Calculated properties

SevenNet-l3i5 (machine-learned potential) run on Ga5Al3As8 [R3m], R3m order with 12% unlike pairs finished: cell volume per atom = 23.7 Å^3/atom
r2SCAN run on Ca2MgRh2 [Immm] finished: ΔE_f = -0.42 eV/atom
r2SCAN+rVV10 run on PbMgPF [P4/nmm] finished: calculated band-gap energy = 0.97 eV
PET-MAD-S 1.6 (machine-learned potential) run on CsKBi3 [Fmmm] (remark: doubtful: it relaxed to a cell whose proportions differ from the given one's by over 8%) finished: cell volume per atom = 48.2 Å^3/atom